Computed values

1. Ir6FeRu (space group P4/mmm), osmium-on-ruthenium substitution (Os_{Ru}), 1 in 4: PBEsol lattice constant a 3.793 Å, c-axis length 7.583 Å, average nearest-neighbor distance at the 12-coordinate dopant site 2.685 Å, ΔV_atom/V_atom 0.192 %
2. BaSi7P10 (space group P1), tellurium-on-phosphorus substitution (Te_{P}) (site 3 of 10), 1 in 20: r²SCAN lattice constant a 6.235 Å, lattice parameter b 8.152 Å, c-axis length 8.258 Å, average nearest-neighbor distance at the 3-coordinate dopant site 2.589 Å, ΔV_atom/V_atom 1.511 %